Calculated properties

| Formula | System | Theory | Remark | Result |
|---|---|---|---|---|
| initially bare tetragonal SrTiO3(001), TiO2-ended, after replacing 0.8 O per nm² by S | 1.21 nm² cell | r2SCAN+rVV10 | a rebuilt layer, which a real surface needn't reach | average Bader charge, before surface modification, on surface Ti atoms that receive 1 added S 2.29 e; mean Ti–O back-bond length before modification, for back bonds that stay intact, surface Ti bonded to 1 of the added S 1.924 Å; mean bond distance from surface Ti carrying 1 added S to its back-bonded O neighbors, intact bonds, after modification 1.919 Å |
| (111)-oriented bixbyite-phase Y2O3 with HBr adsorbed on its previously bare surface at an areal density of 9.3 nm⁻² | 1.94 nm² slab cell | r2SCAN+rVV10 | a rebuilt layer, which a real surface needn't reach | average Bader charge, before surface modification, on surface Y atoms that receive 1 added Br 2.20 e; average Bader charge on surface Y atoms with 1 added Br, after surface modification 2.21 e; mean Y–O back-bond length before modification, for back bonds that stay intact, surface Y bonded to 1 of the added Br 2.287 Å; mean bond distance from surface Y carrying 1 added Br to its back-bonded O neighbors, intact bonds, after modification 2.323 Å |
| initially bare HfN(100), after adsorbing 19.6 F per nm² | 0.81 nm² cell | r2SCAN+rVV10 | a rebuilt layer, which a real surface needn't reach; the slab may be too thin | Bader charge before modification (mean), lifted surface Hf bonded to 1 added F 1.95 e; final mean Bader charge on lifted surface Hf with 1 bonds to added F 2.42 e; Hf–N bond length before modification, averaged over the intact back bonds of raised surface Hf bonded to 1 added F 2.271 Å; mean d(Hf–N) of intact back bonds after modification (lifted surface Hf bearing 1 added F) 2.301 Å |
| hexagonal 4H-SiC(11-20), initially bare, with H adsorbed at 22.4 per nm² | 1.07 nm² slab cell | r2SCAN+rVV10 | a rebuilt layer, which a real surface needn't reach | Bader charge before modification (mean), lifted surface Si bonded to 3 added H 2.74 e; final mean Bader charge on lifted surface Si with 3 bonds to added H 2.80 e; Si–C bond length before modification, averaged over the intact back bonds of raised surface Si bonded to 3 added H 1.775 Å; mean d(Si–C) of intact back bonds after modification (lifted surface Si bearing 3 added H) 1.886 Å |
| fluorinated hexagonal La2O3(0001) model with F, restructured, at a HF coverage of 1.7 per nm² | 1.20 nm² slab cell | r2SCAN+rVV10 | a rebuilt layer, which a real surface needn't reach | Bader charge before modification (mean), lifted surface O bonded to 1 added H -1.37 e; final mean Bader charge on lifted surface O with 1 bonds to added H -1.29 e; O–La bond length before modification, averaged over the intact back bonds of raised surface O bonded to 1 added H 2.379 Å; mean d(O–La) of intact back bonds after modification (lifted surface O bearing 1 added H) 2.462 Å |
| a rearranged form of bare C54-TiSi2(001), after adsorbing 11.5 O per nm² | 1.57 nm² cell | r2SCAN+rVV10 | a rebuilt layer, which a real surface needn't reach; r2SCAN+rVV10's magnetism here may be an artefact | Bader charge before modification (mean), lifted surface Si bonded to 4 added O -0.53 e; final mean Bader charge on lifted surface Si with 4 bonds to added O 3.33 e |
| AlN(0001), with OH on three in four of the top Al atoms and H2O on the rest, after adsorbing 6.0 HCl per nm² | 1.00 nm² cell | r2SCAN+rVV10 | a rebuilt layer, which a real surface needn't reach; the polar slab has an unscreened field; the starting surface has a lower form | average Bader charge, before surface modification, on surface Al atoms that receive 1 added Cl 2.52 e; average Bader charge on surface Al atoms with 1 added Cl, after surface modification 2.50 e; mean Al–N back-bond length before modification, for back bonds that stay intact, surface Al bonded to 1 of the added Cl 1.895 Å; mean bond distance from surface Al carrying 1 added Cl to its back-bonded N neighbors, intact bonds, after modification 1.871 Å |
| hydroxylated monoclinic ZrO2(001) surface bearing 7.5 bridging OH/nm², after 0.9 OH/nm² were substituted by Cl | 1.07 nm² slab cell | r2SCAN+rVV10 | - | average Bader charge, before surface modification, on surface Zr atoms that receive 1 added Cl 2.67 e; average Bader charge on surface Zr atoms with 1 added Cl, after surface modification 2.63 e; mean Zr–O back-bond length before modification, for back bonds that stay intact, surface Zr bonded to 1 of the added Cl 2.139 Å; mean bond distance from surface Zr carrying 1 added Cl to its back-bonded O neighbors, intact bonds, after modification 2.127 Å |
| initially unpassivated silver (111) surface with fluorine adsorbed to an areal density of 3.5 atoms/nm² | 0.86 nm² slab cell | r2SCAN+rVV10 | - | average Bader charge, before surface modification, on surface Ag atoms that receive 1 added F -0.02 e; average Bader charge on surface Ag atoms with 1 added F, after surface modification 0.19 e; pre-modification average Ag–Ag back-bond distance (bonds that remain unbroken) at surface Ag sites that bind 1 added F 2.881 Å; final mean length of surviving Ag–Ag back bonds at surface Ag coordinated by 1 added F 2.885 Å |
| Ge(111) bearing one H per top Ge atom, following adsorption of 3.2 HCl per nm² | 1.25 nm² slab cell | r2SCAN+rVV10 | a rebuilt layer, which a real surface needn't reach | average Bader charge, before surface modification, on surface Ge atoms that receive 1 added Cl 0.31 e; average Bader charge on surface Ge atoms with 1 added Cl, after surface modification 0.56 e; pre-modification average Ge–Ge back-bond distance (bonds that remain unbroken) at surface Ge sites that bind 1 added Cl 2.438 Å; final mean length of surviving Ge–Ge back bonds at surface Ge coordinated by 1 added Cl 2.431 Å |
| initially bare GaAs(110), after adsorbing 11.8 Br per nm² | 1.35 nm² cell | r2SCAN+rVV10 | a rebuilt layer, which a real surface needn't reach | Bader charge before modification (mean), lifted surface As bonded to 2 added Br -0.63 e; final mean Bader charge on lifted surface As with 2 bonds to added Br 0.74 e |